First-principles data

PtAg2, slab model of the (10-11) surface, about 11 Å thick ({511} on the underlying cubic axes), with Cu for the outermost Ag
functional: PBEsol
mean density of states in a window of roughly ±0.2 eV centred on EF: 0.412 states/eV per atom

(1 0 0) V3Mo4 surface (space group I4/mmm, #139), 4.6 Å film
functional: r2SCAN+SOC
mean density of states in a window of roughly ±0.2 eV centred on EF: 1.070 states/eV per atom

PtSeTe (space group P-3m1), sheet, 2 layers
functional: vdW-DF-C09
mean density of states in a window of roughly ±0.2 eV centred on EF: 0.339 states/eV per atom

(10-10) YPd2Sb surface (space group P6_3/mmc, #194), 11.7 Å film
functional: HSE06
mean density of states in a window of roughly ±0.2 eV centred on EF: 0.488 states/eV per atom

(1 0 0) LaPt2ZnSi surface (space group P4/nmm, #129), 6.3 Å film
functional: HSE06
mean density of states in a window of roughly ±0.2 eV centred on EF: 0.379 states/eV per atom

(1 1 0) V9Mo2 surface (space group C2/m, #12), 4.0 Å film
functional: rev-vdW-DF2
mean density of states in a window of roughly ±0.2 eV centred on EF: 1.113 states/eV per atom

Pd5Au4Bi (space group P4/mmm)
functional: r2SCAN
mean density of states in a window of roughly ±0.2 eV centred on EF: 0.391 states/eV per atom

Mg2ScPd2 (space group P-3m1)
functional: BLYP
mean density of states in a window of roughly ±0.2 eV centred on EF: 0.559 states/eV per atom

La2Ru2Al (space group Immm), (100) surface, 8.0 Å film
functional: rev-vdW-DF2
mean density of states in a window of roughly ±0.2 eV centred on EF: 0.690 states/eV per atom

La6BiSe5 (space group C2/m), (010) surface, 13.0 Å film
functional: LDA
mean density of states in a window of roughly ±0.2 eV centred on EF: 0.462 states/eV per atom

TiPdNiSn (space group F-43m), (110) surface, 4.4 Å film
functional: r2SCAN+rVV10
mean density of states in a window of roughly ±0.2 eV centred on EF: 0.893 states/eV per atom

TiIn, slab model of the (001) surface, about 10 Å thick ({10-10} on the underlying hexagonal axes), with Cd for the outermost In
functional: PBEsol
mean density of states in a window of roughly ±0.2 eV centred on EF: 1.078 states/eV per atom
spin polarisation of the electronic states near the Fermi level: 9.39 %
maximum site-projected spin moment: 1.265 μB

(1 0 0) PtPb2 surface (space group I4/mcm, #140), 7.0 Å film
functional: HISS+SOC
remark: doubtful
mean density of states in a window of roughly ±0.2 eV centred on EF: 0.327 states/eV per atom

Hf2WSi2 (space group P4/mbm), (101) surface, 13.0 Å film
functional: HISS
mean density of states in a window of roughly ±0.2 eV centred on EF: 0.313 states/eV per atom

(1 0 0) Ag2Zn2Sn surface (space group P4/mbm, #127), 3.9 Å film
functional: vdW-DF3-opt1
remark: doubtful
mean density of states in a window of roughly ±0.2 eV centred on EF: 0.367 states/eV per atom

(1 0 0) PtPd3Ni4 surface (space group I4/mmm, #139), 3.8 Å film
functional: optB86b-vdW+SOC
mean density of states in a window of roughly ±0.2 eV centred on EF: 1.805 states/eV per atom
maximum site-projected spin moment: 0.839 μB
largest single-atom μ_orb (magnitude): 0.097 μB